First-principles data

[hybrid DFT (HSE06)] Ca4Cu3Zn [Pmm2]: density of states within about 0.4 eV of the Fermi energy = 0.491 states/eV per atom